DFT results

Formula  Space group  Case  Method  Remark  Result
LiNi₂P₂  I4/mmm  r²SCAN geometry  PBEsol + Boltzmann transport with a constant relaxation time  the same calculation in r2SCAN missed its lab check on Hall coefficients for a constant mean free path; a component's sign depends on the scattering that is assumed  ordinary RH at 295 K (H ∥ a, low-field limit, negative if electron-like) -1.39 ×10⁻¹⁰ m³/C; low-field ordinary RH (295 K, H ∥ c) 0.046 ×10⁻¹⁰ m³/C; 295 K ordinary Hall coeff. (low field, avg. over directions, − for electrons, + for holes) -0.914 ×10⁻¹⁰ m³/C
Ba2Bi  I4/mmm  r2SCAN structure  PBEsol + Boltzmann transport with a constant mean free path  the same calculation in r2SCAN missed its lab check; without dispersion, so weakly bound layers or chains may lie too far apart; the mean Hall coefficient's sign depends on the scattering that is assumed; so anisotropic that a polycrystal's value can lie far from the mean  ordinary RH at 295 K (H ∥ a, low-field limit, negative if electron-like) -10.8 ×10⁻¹⁰ m³/C; low-field ordinary RH (295 K, H ∥ c) 0.501 ×10⁻¹⁰ m³/C; 295 K ordinary Hall coeff. (low field, avg. over directions, − for electrons, + for holes) -7.03 ×10⁻¹⁰ m³/C
rutile PtO₂  -  r²SCAN geometry  r2SCAN + Boltzmann transport with a constant mean free path  this method missed its lab check; it has a gap, or nearly one, in some functional, so may be no metal; the lattice has imaginary phonons at 295 K in one or more functionals; a component's sign depends on the scattering that is assumed  ordinary RH at 295 K (H ∥ a, low-field limit, negative if electron-like) -14.5 ×10⁻¹⁰ m³/C; low-field ordinary RH (295 K, H ∥ c) 2.76 ×10⁻¹⁰ m³/C; 295 K ordinary Hall coeff. (low field, avg. over directions, − for electrons, + for holes) -8.76 ×10⁻¹⁰ m³/C
Nb₃Si₂  P4/mbm  r²SCAN geometry  r2SCAN+SOC + Boltzmann transport with a constant mean free path  the same calculation in r2SCAN missed its lab check  ordinary RH at 295 K (H ∥ a, low-field limit, negative if electron-like) -2.31 ×10⁻¹⁰ m³/C; low-field ordinary RH (295 K, H ∥ c) -4.09 ×10⁻¹⁰ m³/C; 295 K ordinary Hall coeff. (low field, avg. over directions, − for electrons, + for holes) -2.91 ×10⁻¹⁰ m³/C
CaAu₂  Imma  r2SCAN-relaxed structure, a < b < c  LAK + Boltzmann transport with a constant relaxation time  the same calculation in r2SCAN missed its lab check on Hall coefficients for a constant mean free path  ordinary RH at 295 K (H ∥ a, low-field limit, negative if electron-like) -3.72 ×10⁻¹⁰ m³/C; ordinary Hall effect (OHE) coefficient in a weak b-axis magnetic field at 295 K (negative for electrons) -0.905 ×10⁻¹⁰ m³/C; low-field ordinary RH (295 K, H ∥ c) -2.36 ×10⁻¹⁰ m³/C; 295 K ordinary Hall coeff. (low field, avg. over directions, − for electrons, + for holes) -2.33 ×10⁻¹⁰ m³/C
PtSn4-type IrSn₄  -  r2SCAN cell and atomic positions, with b > a > c  PBEsol + Boltzmann transport with a constant mean free path  the same calculation in r2SCAN missed its lab check  ordinary RH at 295 K (H ∥ a, low-field limit, negative if electron-like) 4.59 ×10⁻¹⁰ m³/C; ordinary Hall effect (OHE) coefficient in a weak b-axis magnetic field at 295 K (negative for electrons) 5.71 ×10⁻¹⁰ m³/C; low-field ordinary RH (295 K, H ∥ c) 3.82 ×10⁻¹⁰ m³/C; 295 K ordinary Hall coeff. (low field, avg. over directions, − for electrons, + for holes) 4.71 ×10⁻¹⁰ m³/C
B2 ScRu  Pm-3m  r2SCAN structure  HSE06 + Boltzmann transport with a constant relaxation time  the same calculation in r2SCAN missed its lab check on Hall coefficients for a constant mean free path  normal Hall coefficient at 295 K (low field, negative for n-type conduction) 0.495 ×10⁻¹⁰ m³/C
NbRh  P4/mmm  r²SCAN geometry  PBEsol + Boltzmann transport with a constant relaxation time  the same calculation in r2SCAN missed its lab check on Hall coefficients for a constant mean free path; the lattice has imaginary phonons at 295 K in one or more functionals  ordinary RH at 295 K (H ∥ a, low-field limit, negative if electron-like) 1.42 ×10⁻¹⁰ m³/C; low-field ordinary RH (295 K, H ∥ c) 0.954 ×10⁻¹⁰ m³/C; 295 K ordinary Hall coeff. (low field, avg. over directions, − for electrons, + for holes) 1.27 ×10⁻¹⁰ m³/C
BaTl₄  C2/m  structure optimized with r2SCAN, axes chosen so that a > c > b  r2SCAN + Boltzmann transport with a constant mean free path  this method missed its lab check; the bands' parts of the mean Hall coefficient nearly cancel, so unequal scattering could change even its sign  295 K ordinary Hall coeff. (low field, avg. over directions, − for electrons, + for holes) 5.13 ×10⁻¹⁰ m³/C
YIr₄B₄  P4₂/n  r²SCAN geometry  r2SCAN+SOC + Boltzmann transport with a constant relaxation time  the same calculation in r2SCAN missed its lab check on Hall coefficients for a constant mean free path; so anisotropic that a polycrystal's value can lie far from the mean  ordinary RH at 295 K (H ∥ a, low-field limit, negative if electron-like) 4.02 ×10⁻¹⁰ m³/C; low-field ordinary RH (295 K, H ∥ c) 9.33 ×10⁻¹⁰ m³/C; 295 K ordinary Hall coeff. (low field, avg. over directions, − for electrons, + for holes) 5.79 ×10⁻¹⁰ m³/C
YZn₁₂  I4/mmm  r²SCAN geometry  LAK + Boltzmann transport with a constant mean free path  the same calculation in r2SCAN missed its lab check; the mean Hall coefficient's sign depends on the scattering that is assumed  ordinary RH at 295 K (H ∥ a, low-field limit, negative if electron-like) -0.795 ×10⁻¹⁰ m³/C; low-field ordinary RH (295 K, H ∥ c) 4.32 ×10⁻¹⁰ m³/C; 295 K ordinary Hall coeff. (low field, avg. over directions, − for electrons, + for holes) 0.910 ×10⁻¹⁰ m³/C
Ti2Sn3  Cmce  r2SCAN structure, axes a < c < b  PBEsol + Boltzmann transport with a constant relaxation time  the same calculation in r2SCAN missed its lab check on Hall coefficients for a constant mean free path; the mean Hall coefficient's sign depends on the scattering that is assumed; so anisotropic that a polycrystal's value can lie far from the mean  ordinary RH at 295 K (H ∥ a, low-field limit, negative if electron-like) -2.73 ×10⁻¹⁰ m³/C; ordinary Hall effect (OHE) coefficient in a weak b-axis magnetic field at 295 K (negative for electrons) -5.02 ×10⁻¹⁰ m³/C; low-field ordinary RH (295 K, H ∥ c) -12.7 ×10⁻¹⁰ m³/C; 295 K ordinary Hall coeff. (low field, avg. over directions, − for electrons, + for holes) -6.81 ×10⁻¹⁰ m³/C
Ta₃Al₂C  P4₁32  r²SCAN geometry  LAK + Boltzmann transport with a constant mean free path  the same calculation in r2SCAN missed its lab check  normal Hall coefficient at 295 K (low field, negative for n-type conduction) -13.6 ×10⁻¹⁰ m³/C
L12 Pt₃Zn  Pm-3m  -  PBEsol + Boltzmann transport with electron-phonon scattering  the same calculation in r2SCAN missed its lab check on Hall coefficients for a constant mean free path  normal Hall coefficient at 295 K (low field, negative for n-type conduction) 0.880 ×10⁻¹⁰ m³/C; 295 K carrier Hall mobility (phonon scattering only) 6.6 cm2/V·s
Na2PdH2  I4/mmm  r2SCAN structure  HSE06 + Boltzmann transport with a constant mean free path  the same calculation in r2SCAN missed its lab check; so anisotropic that a polycrystal's value can lie far from the mean  ordinary RH at 295 K (H ∥ a, low-field limit, negative if electron-like) -203 ×10⁻¹⁰ m³/C; low-field ordinary RH (295 K, H ∥ c) -13.4 ×10⁻¹⁰ m³/C; 295 K ordinary Hall coeff. (low field, avg. over directions, − for electrons, + for holes) -140 ×10⁻¹⁰ m³/C
LaAuIn  P-62m  r²SCAN geometry  r2SCAN + Boltzmann transport with a constant mean free path  this method missed its lab check; so anisotropic that a polycrystal's value can lie far from the mean  ordinary RH at 295 K (H ∥ a, low-field limit, negative if electron-like) 3.93 ×10⁻¹⁰ m³/C; low-field ordinary RH (295 K, H ∥ c) 13.8 ×10⁻¹⁰ m³/C; 295 K ordinary Hall coeff. (low field, avg. over directions, − for electrons, + for holes) 7.21 ×10⁻¹⁰ m³/C
CaAl₂Si₂  P-3m1  r²SCAN geometry  HSE06 + Boltzmann transport with a constant relaxation time  the same calculation in r2SCAN missed its lab check on Hall coefficients for a constant mean free path; its Fermi surface is small, so slight doping could change this greatly; a component's sign depends on the scattering that is assumed; may not be converged; so anisotropic that a polycrystal's value can lie far from the mean  ordinary RH at 295 K (H ∥ a, low-field limit, negative if electron-like) 38.6 ×10⁻¹⁰ m³/C; low-field ordinary RH (295 K, H ∥ c) 41.7 ×10⁻¹⁰ m³/C; 295 K ordinary Hall coeff. (low field, avg. over directions, − for electrons, + for holes) 39.6 ×10⁻¹⁰ m³/C
NaMo6Se8  R-3  r2SCAN structure  r2SCAN + Boltzmann transport with a constant relaxation time  this method missed its lab check on Hall coefficients for a constant mean free path  ordinary RH at 295 K (H ∥ a, low-field limit, negative if electron-like) 11.6 ×10⁻¹⁰ m³/C; low-field ordinary RH (295 K, H ∥ c) 7.96 ×10⁻¹⁰ m³/C; 295 K ordinary Hall coeff. (low field, avg. over directions, − for electrons, + for holes) 10.4 ×10⁻¹⁰ m³/C
YPd₂O₄  I4₁/a  r²SCAN geometry  PBEsol + Boltzmann transport with a constant mean free path  the same calculation in r2SCAN missed its lab check; the mean Hall coefficient's sign depends on the scattering that is assumed; so anisotropic that a polycrystal's value can lie far from the mean  ordinary RH at 295 K (H ∥ a, low-field limit, negative if electron-like) 6.13 ×10⁻¹⁰ m³/C; low-field ordinary RH (295 K, H ∥ c) 1.49 ×10⁻¹⁰ m³/C; 295 K ordinary Hall coeff. (low field, avg. over directions, − for electrons, + for holes) 4.58 ×10⁻¹⁰ m³/C
L21 Cu₂ZrAl  -  -  PBEsol + Boltzmann transport with electron-phonon scattering  the same calculation in r2SCAN missed its lab check on Hall coefficients for a constant mean free path  normal Hall coefficient at 295 K (low field, negative for n-type conduction) -2.24 ×10⁻¹⁰ m³/C; 295 K carrier Hall mobility (phonon scattering only) 13 cm2/V·s
Lu₈Te  P-62m  r²SCAN geometry  r2SCAN+SOC + Boltzmann transport with a constant relaxation time  the same calculation in r2SCAN missed its lab check on Hall coefficients for a constant mean free path; a component's sign depends on the scattering that is assumed; so anisotropic that a polycrystal's value can lie far from the mean  ordinary RH at 295 K (H ∥ a, low-field limit, negative if electron-like) -4.10 ×10⁻¹⁰ m³/C; low-field ordinary RH (295 K, H ∥ c) -50.6 ×10⁻¹⁰ m³/C; 295 K ordinary Hall coeff. (low field, avg. over directions, − for electrons, + for holes) -19.6 ×10⁻¹⁰ m³/C
Ta₂Se₃  P2₁/m  r2SCAN-relaxed structure, b < a < c  HSE06 + Boltzmann transport with a constant mean free path  the same calculation in r2SCAN missed its lab check; a component's sign depends on the scattering that is assumed; so anisotropic that a polycrystal's value can lie far from the mean  295 K ordinary Hall coeff. (low field, avg. over directions, − for electrons, + for holes) 7.20 ×10⁻¹⁰ m³/C
half-Heusler MgNiBi  F-43m  r²SCAN geometry  LAK + Boltzmann transport with a constant mean free path  the same calculation in r2SCAN missed its lab check  normal Hall coefficient at 295 K (low field, negative for n-type conduction) 2.17 ×10⁻¹⁰ m³/C
CdI2-type TiTe₂  -  r²SCAN geometry  HSE06 + Boltzmann transport with a constant relaxation time  the same calculation in r2SCAN missed its lab check on Hall coefficients for a constant mean free path; without dispersion, so weakly bound layers or chains may lie too far apart; the lattice has imaginary phonons at 295 K in one or more functionals; the mean Hall coefficient's sign depends on the scattering that is assumed; so anisotropic that a polycrystal's value can lie far from the mean  ordinary RH at 295 K (H ∥ a, low-field limit, negative if electron-like) -29.2 ×10⁻¹⁰ m³/C; low-field ordinary RH (295 K, H ∥ c) 41.0 ×10⁻¹⁰ m³/C; 295 K ordinary Hall coeff. (low field, avg. over directions, − for electrons, + for holes) -5.82 ×10⁻¹⁰ m³/C